We ran LAK on Ge_Al (site 3 of 3) in AlN2Sc [C2/m] (site fraction 1/8) (remark: doubtful: it includes the strain energy of another functional's geometry) and found that its energy of substitution is 4.3 eV.

When Mn3VCr3Ru [Pmmm] is calculated with r²SCAN (remark: doubtful), the density of states within about 0.4 eV of the Fermi energy is 0.454 states/eV per atom, the spin polarization near EF is 72.25 %, the ω_max(Γ) of the simulation cell is 277.7 cm^-1 and the largest local magnetic moment (spin contribution) is 3.526 Bohr magnetons.

When the (010) surface plane of Ba2PdPt [P2_1/m] (t_film = 9.2 Å) is calculated with r²SCAN, the mean NN distance is 2.959 Å, the film thickness t from the outermost nuclear positions is 7.212 Å and the minimum interatomic distance is 2.748 Å.

We ran HSE on Ta_Ba in cubic perovskite BaFeO3 (site fraction 1/8) (remark: doubtful: it includes the strain energy of another functional's geometry) and found that its energy of substitution is -2.0 eV.

We ran MACE-MPA-0 (machine-learned potential) on neutral P_i in Al3Ga2In3P8 [Pm] (32-atom host supercell, chemical potentials taken from the elemental phases) and found that its defect formation energy is 2.2 eV.

We ran r2SCAN+rVV10 on neutral V_Ga (site 5 of 5) in Ga5InPSb5 [P3m1] (cell size N_atoms = 36) (remark: doubtful: the moment doesn't fit the electron count, so bands are partly filled on this k-mesh) and found that its net μ_spin per cell is 0.758 Bohr magnetons and its largest local magnetic moment (spin contribution) is 0.095 Bohr magnetons.

When ZrSSe [Pmn21] is calculated with TASK, the calculated Eg (direct) is 1.512 eV.

We ran GGA-PBEsol on CdAlAsSe [R3m] and found that its bulk modulus B is 62 GPa.

We ran rSCAN on Ca2HfSb4Zr [P2/m] and found that its density of states within about 0.4 eV of the Fermi energy is 0.214 states/eV per atom.

We ran optB88-vdW on Al3Ni2Ru3Ti2 [P4mm] and found that its density of states within about 0.4 eV of the Fermi energy is 0.433 states/eV per atom.

We ran r2SCAN+rVV10 on the (101) surface plane of Al2CoCuRu2 [P4/mmm] (t_film = 8.3 Å) and found that its density of states within about 0.2 eV of the Fermi energy is 0.974 states/eV per atom.

We ran GGA-PBEsol on neutral V_Te (site 2 of 3) in Cd2STe [P3m1] (36-atom host supercell, chemical potentials taken from the elemental phases) (remark: doubtful: two programs disagree under PBEsol) and found that its defect formation energy is 1.9 eV.

When neutral H_i in AgLaPdSn2 [P4/nmm] (cell size N_atoms = 30) is calculated with HSE, the density of states within about 0.4 eV of the Fermi energy is 0.328 states/eV per atom.

We ran HSE on InZnZr2 [P4/mmm] and found that its calculated energy band gap is 0.0 eV.

We ran LDA on neutral V_Br in HgC4N2H4Br2 [C2/m] (cell size N_atoms = 26) and found that its net μ_spin per cell is 0.990 Bohr magnetons and its largest local magnetic moment (spin contribution) is 0.574 Bohr magnetons.

When the (001) surface of Sr3In2P4 [Pnnm] (4.3 Å film) is calculated with r2SCAN+D4, the surface energy per unit area is 0.8 J m⁻².

We ran rVV10 on a two-dimensional structure of scandium bromide [R-3] (3 monolayers) and found that its ionization energy is 7.2 eV.

When neutral V_Zr (next to 4 Ge and 2 Si) in GeSiZr3 [C2/m] (cell size N_atoms = 30) is calculated with rev-vdW-DF2, the density of states within about 0.4 eV of the Fermi energy is 0.723 states/eV per atom.

We ran r²SCAN on the (010) surface plane of ScSeTe [Cmcm] (t_film = 14.5 Å) and found that its density of states within about 0.2 eV of the Fermi energy is 0.823 states/eV per atom.

When Al4Fe3 [C2/m] is calculated with GGA-PBEsol, the heat of formation is -0.3 eV per atom.

When Ga4VO8 [C2/m] is calculated with BLYP, the largest local magnetic moment (spin contribution) is 0.978 Bohr magnetons.

We ran HLE16 on Na_Ta in B-tantalum pentoxide (site fraction 1/8) and found that its net μ_spin per cell is 4.004 Bohr magnetons and its largest local magnetic moment (spin contribution) is 1.297 Bohr magnetons.

We ran GGA-PBEsol on a slab cut parallel to the (001) plane of CoFe2 (parent-cubic {110} orientation, thickness of about 12 Å, with replacement of the outermost iron by ruthenium) and found that its work function φ is 5.4 eV.

When Ti_Hf (3-fold site) in Hf4SSe [P-6m2] (site fraction 1/16) is calculated with LDA (remark: doubtful: it includes the strain energy of another functional's geometry), the energy of substitution is 0.2 eV.